DFT results

Within r2SCAN with HSE06 band edges, a Cu vacancy defect (Vac_{Cu}) in Cu2ScInO4 (P-3m1) (in the growth that favours it most) is found to have an energy of defect formation with the Fermi level at the gap centre of 1.02 eV.